Simulation summary

## V3AuCu (I4mm)
r²SCAN+SOC results
formation energy: -0.07 eV/atom